DFT results

Within r2SCAN+rVV10, a surface Al atom (bonded to 2 Al, and to O and C of the adsorbate; 1.1 Å above the adsorbate-free surface's top heavy atom) beside the adsorbed product of the step OMe* → O* + CH3* (earlier: OMe is adsorbed alone) on bare Al(111) (coverage 0.91 per nm²) (remark: the product may have lower forms) is found to have a minimum Al–Al bond length of 2.86 Å, a maximum bond distance r_max(Al–Al) of 2.87 Å, a length of the Al-O bond to the adsorbed species of 1.83 Å and a length of the Al-C bond to the adsorbed species of 1.97 Å.